When a sheet of LaBrI2 (Cmcm, orthorhombic) (1L nanosheet) is calculated with r²SCAN+D3(BJ), the formation energy from the elements is -2.14 eV per atom. We ran AM05 on ordered Ta0.75Nb0.25AsSe (C2, monoclinic) (remark: doubtful: it includes the strain energy of another functional's geometry) and found that its formation energy from the elements is -0.56 eV per atom. We ran r2SCAN meta-GGA on ordered PbS0.2Te0.8 (Immm, orthorhombic) and found that its formation energy from the elements is -0.52 eV per atom. When Sr2Pt2In (C2/c) is calculated with MACE-MPA-0 (machine-learned potential), the formation energy from the elements is -0.82 eV per atom. We ran SevenNet-0 (machine-learned potential) on YNbN2 (Pnma, orthorhombic) and found that its formation energy from the elements is -1.38 eV per atom. When Ba2TaN3 (C2/c) is calculated with DFT (PBEsol), the formation energy from the elements is -1.18 eV per atom. We ran HSE06 hybrid DFT on PdAgSn2 (P-3m1) (remark: doubtful: it includes the strain energy of another functional's geometry) and found that its formation energy from the elements is -0.28 eV per atom. When Ag2GeTe3 (Cc) is calculated with r²SCAN+rVV10 (remark: doubtful: it includes the strain energy of another functional's geometry), the formation energy from the elements is -0.05 eV per atom. When Ba2PdS (Imma, orthorhombic) is calculated with r2SCAN meta-GGA, the formation energy from the elements is -1.42 eV per atom. When Hf2SSe3 (P21/m) is calculated with r²SCAN+D3(BJ), the formation energy from the elements is -1.64 eV per atom. When ordered WS1.5Te0.5 (P2/m, monoclinic) is calculated with BEEF-vdW, the formation energy from the elements is -0.61 eV per atom. When Zr10Ga6N (P-31m, trigonal) is calculated with HSE06 hybrid DFT (remark: doubtful: it includes the strain energy of another functional's geometry), the formation energy from the elements is -0.79 eV per atom. When ordered ZnAs1.25P0.75 (P1, triclinic) is calculated with DFT (PBEsol), the formation energy from the elements is -0.13 eV per atom. When ordered Ti2Mo0.5W0.5P2 (P4/m, tetragonal) is calculated with MS2 (remark: doubtful: it includes the strain energy of another functional's geometry), the formation energy from the elements is -0.89 eV per atom. When MgAg5Ga6 (C2/m, monoclinic) is calculated with r²SCAN+D3(BJ)-ATM, the formation energy from the elements is 0.01 eV per atom. We ran MACE-MPA-0 (machine-learned potential) on ordered HfSi0.5Ge0.5O4 (I-4m2, tetragonal) and found that its formation energy from the elements is -3.06 eV per atom. We ran DFT (PBEsol) on Nb2Ti3C5 (C2/m, monoclinic) and found that its formation energy from the elements is -0.84 eV per atom. When Ca2H3F (Pmc21) is calculated with SCAN (remark: doubtful: it includes the strain energy of another functional's geometry), the formation energy from the elements is -1.55 eV per atom. When HfGa2 (Cmmm, orthorhombic) is calculated with MACE-MPA-0 (machine-learned potential), the formation energy from the elements is -0.47 eV per atom. When ordered Mg0.4Cd0.4Zn0.2Te (I-4m2, tetragonal) is calculated with DFT-LDA (remark: doubtful: it includes the strain energy of another functional's geometry), the formation energy from the elements is -0.48 eV per atom. We ran MS1 on ZnVO3 (P-1) (remark: doubtful: it includes the strain energy of another functional's geometry) and found that its formation energy from the elements is -2.02 eV per atom. We ran PET-OMat-S (machine-learned potential) on Ag2Cu7 (R-3, rhombohedral) and found that its formation energy from the elements is 0.08 eV per atom. We ran SevenNet-l3i5 (machine-learned potential) on ZnSeF (C2) and found that its formation energy from the elements is -1.30 eV per atom. We ran SevenNet-0 (machine-learned potential) on Os4Si3Ge (R3) and found that its formation energy from the elements is -0.34 eV per atom.